Simulation summary

scalar-relativistic r²SCAN predicts that a two-atom system of uncharged As and Nb in free space (lowest-energy electronic state found) has an E_HOMO at R = 2.2 Å of -4.97 eV.
r2SCAN predicts that GaAs (F-43m) with Sn on 1.56% of the Ga sites (3.4×10²⁰ cm⁻³) (periodic array of neutral dopants, at the undoped r2SCAN lattice, no spin-orbit coupling) (remark: not checked against measurements; the Fermi level is uncertain; the sampled k-points may miss some valleys) has an EF − EC of 0.625 eV.
r²SCAN+rVV10 predicts that La-doped wurtzite AlN with La on 33.3% of cation sites ((0001) film, εxx = εyy = +3%, single SQS cell (Al32La16N48), single ferroelectric domain) has a piezoelectric tensor component e33 at fixed internal coordinates of -0.62 C m⁻², an e33^int of 2.03 C m⁻² and a clamped-ion elastic stiffness C33 of 320 GPa.
HSE06 predicts that wurtzite-type AlN doped with titanium on 8.33% of the cation sites and carbon on 8.33% of the anion sites (zero pressure, one Al44Ti4C4N44 SQS) (remark: the same calculation in r2SCAN+rVV10 missed its lab check) has a thickness coupling coefficient kt² of 9.2 %.
PBEsol gives BiPb3Pt in P42/mnm (geometry optimized at the r²SCAN level) (remark: without dispersion, so weakly bound layers or chains may lie too far apart) a ballistic conductance per unit area across the (001) plane of 0.433 ×10¹⁵ S/m², a ballistic conductance per unit area across the (100) plane of 0.287 ×10¹⁵ S/m², a ballistic conductance per unit area across the (110) plane of 0.284 ×10¹⁵ S/m², a ballistic conductance per unit area across the (101) plane of 0.424 ×10¹⁵ S/m² and a ballistic conductance per unit area across the (111) plane of 0.413 ×10¹⁵ S/m².
HSE06 ΔSCF on r²SCAN+rVV10 geometries gives an N atom (in C4H13N2OZr; bonded to 2 C and Zr) of the adsorbed product of the step O-Zr(NMe2)3* + H2O → O-Zr(NMe2)2(OH)* + HNMe2 (earlier: Zr(NMe2)4 binds at O-H and loses NMe2 as HNMe2) on hydroxylated monoclinic ZrO2(-111), with 4.5 bridging OH per nm² (coverage 0.75 per nm²) (remark: its lab check passed, but had no case like this; the product may have lower forms) a BE(N 1s) relative to E_vac of the surface prior to adsorption (single-line experimental calibration) of 402.40 eV.
PBE0-D3(BJ)//ωB97X-D3(BJ) predicts that gaseous InMe2(SiMe3) (name: dimethyl(trimethylsilyl)indium) (remark: not checked against measurements) has a vertical IP of 7.86 eV, an IP_ad of 7.04 eV, an EA_adiab of 0.46 eV and a vertical detachment energy of the anion of 1.10 eV.
ωB97X-D3(BJ) gives gaseous Ir(hfac)⁻ (doublet, anion of: (hexafluoroacetylacetonato)iridium) a zero-point vibrational energy of 1.773 eV.
PBEsol on r²SCAN+rVV10 geometries predicts that (0001)-oriented wurtzite Al0.75Y0.25N between short-circuited silicon-terminated NiSi2(111) electrodes (8 cation planes thick, ordered alloy with zigzag chains of the rarer cation, fluorite-type NiSi2 strained to fit the film, abrupt single-domain model) (remark: not checked against measurements) has an out-of-plane electric field in the film (negative when opposite to the polarization) of -1.8 MV/cm.
optB88-vdW//rev-vdW-DF2 gives the surface reaction AlCl2_ads → AlCl_ads + Cl_ads on single-crystal Ni(111) (remark: the same calculation in rev-vdW-DF2 missed its lab check) an ETS − EIS, with the adsorbed reactant as initial state of 0.12 eV.
a collision-limit estimate on r²SCAN-D4//PBE0-D3(BJ) predicts that the gas-phase reaction B(tBu)Cl2 → BCl2 + tBu (remark: not checked against measurements) has an upper-limit estimate of log10(k∞ / s⁻¹) at T = 200 °C of -19.7, an upper-limit estimate of log10(k∞ / s⁻¹) at T = 300 °C of -12.8 and an upper-limit estimate of log10(k∞ / s⁻¹) at T = 400 °C of -8.0.
ωB97X-D3(BJ) predicts that gaseous TeO2F2⁻ (doublet, anion of: difluorodioxotellurium) has a zero-point vibrational energy of 0.229 eV, a lowest harmonic vibrational frequency of 110 1/cm and a largest harmonic wavenumber of 843 1/cm.
r²SCAN + defect scattering theory gives off-center N on W's site in W5Si3 in I4/mcm (the 16k W site) (remark: not checked against measurements; spin-orbit coupling would change it; another form has nearly the same energy) an isotropic average of the dilute-limit defect resistivity per at.% of 51.7 μΩ cm per at.%, an a-axis residual resistivity per atomic percent in the dilute limit of 50.6 μΩ cm per at.% and a c-axis residual resistivity per atomic percent in the dilute limit of 54.0 μΩ cm per at.%.
HSE06 on r²SCAN+rVV10 geometries predicts that the polar o-phase of Hf0.5Zr0.5O2 (Pca2₁) ((011) film, biaxial strain ε = +2%, one quasi-random cation arrangement in a Hf16Zr16O64 cell) (remark: not checked against measurements) has a computed Eg of 5.67 eV.
ωB97M-V/SMD//B3LYP-D4 predicts that Si–N hydrolysis at Si(OH)2-NH in cyclic Si(OH)2NH(SiH2NH) (silicon nitride cluster model, aq, H3PO4-assisted) (microsolvated by 3 extra waters, 1 mol/L etchant, associative route) (remark: this method missed its lab check; the change with temperature is unreliable; ωB97M-V's Si-N barriers are far below those from measured etch rates) has an activation free energy at 80 °C (largest rise from the reactants or any earlier minimum) of 26.1 kJ mol⁻¹, a log10 of the Eyring rate constant per bond (s⁻¹) at 80 °C and 1 M etchant of 9.0, an activation free energy at 160 °C (largest rise from the reactants or any earlier minimum) of 41.6 kJ mol⁻¹ and a log10 of the Eyring rate constant per bond (s⁻¹) at 160 °C and 1 M etchant of 7.9.
r2SCAN predicts that the O-site N dopant in low-density a-InGaZnO4 (5.24 g/cc) (O site originally coordinated by Ga (1.82 Å), Zn (1.90 Å) and In (2.11 Å)) (remark: a learned potential made the glass; not checked against measurements, and a related check on crystals missed; a single hole may be bound too weakly; one site in one model; includes a lasting rearrangement of the glass) has a (-/0) level's depth below the conduction band minimum of 0.53 eV and a (-/0) level relative to the valence band maximum of 0.98 eV.